r²SCAN+D3(BJ)-ATM gives a two-dimensional (2D) nanosheet of ZrSeTe an ionization potential of 5.02 eV.
r2SCAN gives Ni substituting for Pd in PdAl5 (I4/mcm) (1 in 8) a density of states within about 0.4 eV of the Fermi level of 0.253 states/eV per atom.
LDA predicts that Sc_Ge (site 1 of 2) in orthorhombic germanium diselenide (Fdd2) (1 in 12) (remark: doubtful) has a net spin moment of the cell of 0.187 μB and a largest spin moment on one atom of 0.021 μB.
r2SCAN gives a (0001) slab of rhombohedral Fe6ZrGe4 (R-3m) (6.6 Å film) (remark: not the ground state) a largest spin moment on one atom of 2.965 μB.
HSE06 gives the (110) surface of Nb2VMo (F-43m) (8.9 Å film) a density of states within about 0.2 eV of the Fermi level of 0.832 states/eV per atom.
PBEsol gives a (100) slab of orthorhombic Mg4Sn3 (Immm) (6.5 Å film) a work function of 3.85 eV.
r2SCAN gives Ni_Ti in CsCl-type TiRu (1 in 16) a lattice constant a of 3.058 Å, a mean distance from the doped site to its 8 nearest neighbours of 2.674 Å and a change in volume per atom of -0.869 %.
PBEsol+DMFT gives tetragonal IrCuO4 (I4_1md) a largest lasting moment of a d shell in the paramagnet of 0.014 μB, a largest instantaneous moment of a d shell of 0.448 μB and a mass enhancement of the quasiparticles of 1.003.
PBEsol+D3 predicts that a two-dimensional (2D) nanosheet of rhombohedral SiSbSe3 (R-3) (1 layer) has an electron affinity of 4.11 eV.
PBEsol predicts that a (100) slab of tetragonal UAsS (P4/nmm) (5.7 Å film) has a work function of 3.70 eV.
rMS-RPBEl predicts that orthorhombic Ta3TeS (Cmcm) (remark: doubtful: it includes the strain energy of another functional's geometry) has an energy of mixing from Ta3Te2 and Ta3S2 in the I4/mmm structure of -22.88 meV/atom.
MACE-MPA-0 (machine-learned potential) gives Va_Au (q = 0) (next to 2 O) in monoclinic AuO (C2/c) (32-atom cell, O-rich) a formation energy of 0.50 eV.
PBEsol predicts that Hg_Al in trigonal MnIr3Al2 (P-3m1) (1 in 12) has a density of states within about 0.4 eV of the Fermi level of 0.398 states/eV per atom, a spin polarisation near the Fermi level of 67.67 % and a largest spin moment on one atom of 3.381 μB.
MACE-MPA-0 (machine-learned potential) gives a neutral Pt vacancy in RhPt (I41/amd) (32-atom cell, Pt-rich) a formation energy of 1.50 eV.
PBEsol predicts that a (111) slab of L12 ScRh3 (4.5 Å film) has a density of states within about 0.2 eV of the Fermi level of 1.681 states/eV per atom.
optB88-vdW gives Li_i (q = 0) in rhombohedral LiIrPb2O6 (R3) (30-atom cell, from the pure elements) (remark: doubtful: it includes the strain energy of another functional's geometry) a formation energy of -2.50 eV.
HSE06 gives a (010) slab of monoclinic MgCdSeTe (Cc) (17.6 Å film) an ionization potential of 6.27 eV.
BEEF-vdW gives Co substituting for Pt in La2PtPd5 (Pbam) (1 in 4) (remark: doubtful: it includes the strain energy of another functional's geometry) a substitution energy of 2.07 eV.
PBEsol+DMFT gives Va_Ca (q = 0) in orthorhombic CaCoGa4 (Pmma) (24-atom cell) a largest lasting moment of a d shell in the paramagnet of 0.166 μB and a largest instantaneous moment of a d shell of 1.373 μB.
PBEsol predicts that monoclinic Sc4GeBiTe2 (P2/m) has a formation energy of -1.02 eV/atom.
PBEsol+DMFT predicts that a (001) slab of monoclinic CrRu2 (C2/m) (12.0 Å film) has a calculated band gap of 0.00 eV.
r2SCAN gives a (001) slab of monoclinic Sn3TeSe3 (P2_1/m) (11.6 Å film) (remark: doubtful) a density of states within about 0.2 eV of the Fermi level of 0.456 states/eV per atom.
r²SCAN+rVV10 predicts that tetragonal Sc4AuGa3 (P4/mmm) has a density of states within about 0.4 eV of the Fermi level of 0.598 states/eV per atom.
optPBE-vdW predicts that Va_Au (q = 0) (4-fold site) in tetragonal Sr2Au3Zn4Sn (P-4m2) (30-atom cell) has a density of states within about 0.4 eV of the Fermi level of 0.439 states/eV per atom.
PBEsol gives Ni_Cu in tetragonal Cu6GaO8 (I4/mmm) (1 in 12) a substitution energy of -0.70 eV.
r2SCAN predicts that Zn_Cd (q = 0) (site 1 of 2) in monoclinic MgCd2Zn3Se6 (Cm) (36-atom cell) has a mean outward shift of the defect site's first shell of neighbours of -0.155 Å and a largest shift of a host atom of 0.177 Å.
LDA gives Mn_Hf in hexagonal hafnium diboride (1 in 8) a density of states within about 0.4 eV of the Fermi level of 0.164 states/eV per atom, a net spin moment of the cell of 3.065 μB and a largest spin moment on one atom of 2.756 μB.
PBEsol gives orthorhombic Ru2PtCuAl2 (Cmmm) a density of states within about 0.2 eV of the Fermi level of 0.882 states/eV per atom, a shear modulus (Hill average) of 97.71 GPa, a Young's modulus (Hill average) of 255.9 GPa, a Poisson's ratio (Hill average) of 0.310, a longitudinal speed of sound in a polycrystal of 5.721 km/s and a transverse speed of sound in a polycrystal of 3.004 km/s.
r2SCAN predicts that Al_Cu in monoclinic RaCuB2O5 (C2) (20% Al) has a lattice constant a of 6.419 Å, a lattice constant b of 9.160 Å, a lattice constant c of 4.282 Å, a mean distance from the doped site to its 4 nearest neighbours of 1.751 Å and a change in volume per atom of -0.626 %.
HSE06 gives a (010) slab of monoclinic ScIn3S6 (P2_1/m) (5.7 Å film) a surface energy of 0.37 J/m2.
HSE06 gives P_Ge (site 7 of 7) in monoclinic ordered Ge0.875Si0.125 (Pm) (1 in 28) a calculated widest gap near the Fermi level of 0.397 eV and a calculated gap between filled and empty levels of 0.000 eV.
r2SCAN gives tetragonal ErRuAuSn (I-4m2) (remark: doubtful: the cell and its end members may not have kept one structure) an energy of mixing from ErAu2Sn and ErRu2Sn in the Fm-3m structure of 192.9 meV/atom.